First-principles data

MnSi2 (P6_422, hexagonal)
functional: PBEsol
electronic DOS in a window of about ±0.2 eV centered on the Fermi energy: 0.388 states/eV per atom
spin polarization ratio near the Fermi energy: 76.51 %
shear modulus (VRH average): 107.2 GPa
E_VRH: 274.3 GPa
elastic constant C11: 387.5 GPa
elastic constant C12: 87.79 GPa

Ti2VWN2 (P4mm, tetragonal)
functional: LDA
electronic DOS in a window of about ±0.2 eV centered on the Fermi energy: 0.652 states/eV per atom

Ti2Nb2CN3 (Imm2, orthorhombic)
functional: HSE06
electronic DOS in a window of about ±0.2 eV centered on the Fermi energy: 0.320 states/eV per atom

Ta2WCO2 (Amm2, orthorhombic), same cell size and shape as Ta2WCN2
functional: LDA
electronic DOS in a window of about ±0.2 eV centered on the Fermi energy: 0.567 states/eV per atom

CoGe2Al6 (P-62m)
functional: LDA
electronic DOS in a window of about ±0.2 eV centered on the Fermi energy: 0.219 states/eV per atom

HgHf2Ti (P4/mmm)
functional: PBEsol
electronic DOS in a window of about ±0.2 eV centered on the Fermi energy: 0.947 states/eV per atom
avg. Fermi velocity vF: 2.804 10⁵ m/s

Ti2IrSi5 (C222, orthorhombic)
functional: r2SCAN
electronic DOS in a window of about ±0.2 eV centered on the Fermi energy: 0.449 states/eV per atom

LaAgAs (P-6m2, hexagonal)
functional: PBEsol
electronic DOS in a window of about ±0.2 eV centered on the Fermi energy: 0.796 states/eV per atom
avg. Fermi velocity vF: 3.184 10⁵ m/s
shear modulus (VRH average): 45.84 GPa
E_VRH: 116.3 GPa
orientationally averaged unscreened plasma frequency: 3.376 eV
ħω_p,ab: 3.339 eV

Ga3NAs2 (P3m1, trigonal), pressurized to 6 GPa
functional: r2SCAN
electronic DOS in a window of about ±0.2 eV centered on the Fermi energy: 0.075 states/eV per atom

ZrAuGa (P63/mmc)
functional: WC
electronic DOS in a window of about ±0.2 eV centered on the Fermi energy: 0.809 states/eV per atom

MgNbCu4 (F-43m, cubic), same cell size and shape as MgZrCu4
functional: PBEsol
electronic DOS in a window of about ±0.2 eV centered on the Fermi energy: 0.861 states/eV per atom
orientationally averaged unscreened plasma frequency: 3.222 eV
ρ × λ (directional average): 13.48 10⁻¹⁶ Ω m²

Nb2WSi6 (C222), on the lattice of V2WSi6
functional: HSE06
electronic DOS in a window of about ±0.2 eV centered on the Fermi energy: 0.210 states/eV per atom